DFT results

Within r2SCAN+rVV10, interstitial tungsten (W_i) in AlGaSb2 [#115] (an ordered alloy) is found to have a distance from the W atom to its nearest neighbour, Ga (charge +2) of 2.65 Å, a distance from the W atom to its nearest neighbour, Ga (charge +1) of 2.64 Å and a distance from the W atom to its nearest neighbour, Ga (charge 0) of 2.61 Å.